DFT results

r²SCAN+rVV10 gives α-PbO2-type calcium dichloride an electron effective mass along c of 0.72 m0, a m$_{e}$* along b of 1.2 m0 and a conduction-band effective mass along a of 1.4 m0. r²SCAN gives PuPdCd$_{2}$O$_{6}$ [C2/m, monoclinic] an abs(m$_{spin}$) on Pu (SOC) of 1.81 Bohr magnetons. r²SCAN predicts that Nb$_{3}$Hf$_{2}$Si$_{4}$ [P2$_{1}$/c, monoclinic] has a Hf 5d partial density of states at the Fermi level per eV per Hf atom of 0.38, a Nb 4d partial density of states at the Fermi level per eV per Nb atom of 0.54 and a Si 3p partial density of states at the Fermi level per eV per Si atom of 0.075. r²SCAN gives Rh$_{2}$NbMg [I4/mmm, tetragonal] a density of electronic states at ε$_{F}$ of 0.36 per eV per atom. r²SCAN+rVV10 predicts that TbTe3 [Cmcm] has a total DOS at the Fermi energy calculated with SOC of 0.25 per eV per atom. r²SCAN+rVV10 gives Sn$_{2}$InBiS$_{5}$ [Cmc2$_{1}$, orthorhombic] a Bi 6s PDOS per atom integrated over occupied states of 2.0, a mean energy of the filled bismuth 6s states measured from the valence band edge of -10.13 eV, a Bi 6p PDOS per atom integrated over occupied states of 2.2, an In 5s PDOS per atom integrated over occupied states of 1.0, a mean energy of the filled indium 5s states measured from the valence band edge of -6.81 eV and an In 5p PDOS per atom integrated over occupied states of 1.6. r²SCAN gives PtNi$_{2}$ [I4$_{1}$/amd, tetragonal] a bare plasma frequency ω$_{pl}$ of 5.59 eV, a v$_{F}$,rms of 3.47 ×10⁵ m/s, a ρ$_{0λ}$ product of 7.30 ×10⁻¹⁶ Ω m², a lowest plasma frequency ω$_{p}$ of 5.33 eV, a plasma frequency along the direction where it is highest of 5.72 eV and a ρ × λ (best axis) of 6.87 ×10⁻¹⁶ Ω m². r²SCAN+rVV10 predicts that PuAgH$_{2}$Br$_{8}$ [P-1, triclinic] has a mean energy of the filled hydrogen 1s states measured from the valence band edge of -5.02 eV, a Br 4p PDOS per atom integrated over occupied states of 5.2 and a mean energy of the filled bromine 4p states measured from the valence band edge of -1.83 eV. r²SCAN gives Cu$_{5}$BaP$_{3}$ [Cmcm, orthorhombic] a (ρλ)_max (worst transport axis) of 42.8 ×10⁻¹⁶ Ω m². r²SCAN predicts that ZnSrC [C2/m, monoclinic] has a Sr 4d partial density of states at the Fermi level per eV per Sr atom of 0.59, a Zn 3d partial density of states at the Fermi level per eV per Zn atom of 0.008 and a C 2p partial density of states at the Fermi level per eV per C atom of 0.082. r²SCAN+U shifted to the HSE06 gap gives Cr$_{2}$MnTlO$_{8}$ [C2/m, monoclinic] a threshold energy for direct absorption of 1 per micrometer of 2.78 eV, a computed offset of the absorption onset above the band gap of 0.15 eV, a threshold energy for direct absorption of 10 per micrometer of 3.61 eV, a 589 nm absorption coefficient due to k-conserving transitions of 0.00 per μm and a theoretical maximum power conversion efficiency of a 0.5 μm thick solar cell from direct absorption of 2.9 %. r²SCAN predicts that Al$_{2}$ZnCu$_{5}$ [I4/mmm, tetragonal] has a hyperbolic window width of 0.00 eV and an interband ε$_{2}$ averaged over 800–2500 nm of 18. r²SCAN+rVV10 gives RbCsSiSeS$_{2}$ [C2/m, monoclinic] a hole effective mass at 3 degrees from the direction perpendicular to the ab plane of 2.9 m0, an effective hole mass parallel to b of 3.0 m0 and an effective mass of holes at 3° to the a-axis of 5.8 m0. r²SCAN+rVV10 gives K3Tm2YSe6 [C2/m] a hole effective mass along [100] of 0.50 m0, an effective hole mass parallel to b of 0.50 m0 and a hole effective mass perpendicular to the ab plane of 3.1 m0. r²SCAN predicts that TiNaF$_{5}$ [C2/c, monoclinic] has a mean Bader atomic volume of sodium of 8.5 Å³, a mean Bader atomic volume of titanium of 6.5 Å³ and a mean Bader atomic volume of fluorine of 16.8 Å³. r²SCAN gives AlGa$_{2}$CuY [I-4m2, tetragonal] a Ga 4p PDOS per atom integrated over occupied states of 2.5, a barycentre of the filled part of the Ga 4p band referenced to the Fermi energy of -3.21 eV, an Al 3p PDOS per atom integrated over occupied states of 2.2 and a barycentre of the filled part of the Al 3p band referenced to the Fermi energy of -4.02 eV. r²SCAN gives ordered Hf$_{0.5}$Ti$_{0.5}$P [P-6m2, hexagonal] a hyperbolic window width of 0.00 eV and an interband ε$_{2}$ averaged over 800–2500 nm of 37. r²SCAN predicts that GaRh$_{4}$Mn$_{2}$Ge [R-3m, rhombohedral] has a magnetic moment at the Mn site of 3.84 Bohr magnetons and a magnetic moment at the Ga site of -0.04 Bohr magnetons. r²SCAN predicts that CaSiP$_{2}$ [I-42d, tetragonal] has an electron density-of-states effective mass of 1.6 m0, an electron effective density of states (Nc) at 300 K of 4.9e+19 cm^-3, an energy separation to the next conduction band of 0.24 eV, a m$_{h}$* of 0.46 m0, a m*$_{DOS}$,h of 0.48 m0 and a hole effective density of states (Nv) at 300 K of 8.3e+18 cm^-3. r²SCAN gives AuRhBa$_{3}$ [P2$_{1}$/m, monoclinic] a Ba 5p PDOS per atom integrated over occupied states of 6.0, a barycentre of the filled part of the Ba 5p band referenced to the Fermi energy of -13.95 eV, a Rh 4d PDOS per atom integrated over occupied states of 9.1, a barycentre of the filled part of the Rh 4d band referenced to the Fermi energy of -1.73 eV, an Au 5d PDOS per atom integrated over occupied states of 9.9 and a barycentre of the filled part of the Au 5d band referenced to the Fermi energy of -4.42 eV. HSE06 predicts that Sc$_{2}$IBr$_{2}$ [C2/m, monoclinic] has a computed smallest direct band-gap energy E$_{g}$,dir of 1.18 eV, a computed band gap with SOC of 0.95 eV and a computed smallest direct gap including spin–orbit coupling (SOC) of 1.18 eV. r²SCAN predicts that Y2Rh3Ir2B4 [Fmmm] has a bare plasma frequency ω$_{pl}$ of 2.98 eV, a v$_{F}$,rms of 3.98 ×10⁵ m/s, a ρ$_{0λ}$ product of 23.5 ×10⁻¹⁶ Ω m², a lowest plasma frequency ω$_{p}$ of 2.33 eV, a plasma frequency along the direction where it is highest of 3.68 eV and a ρ × λ (best axis) of 16.2 ×10⁻¹⁶ Ω m². r²SCAN predicts that FeVNb$_{6}$ [I4/mmm, tetragonal] has a maximum sphere-projected spin moment of 2.03 Bohr magnetons. r²SCAN predicts that ZnNi$_{5}$Y$_{12}$ [Immm, orthorhombic] has a stiffness coefficient c$_{44}$ of 26.3 GPa, a stiffness coefficient c$_{55}$ of 22.5 GPa and a stiffness coefficient c$_{66}$ of 20.8 GPa.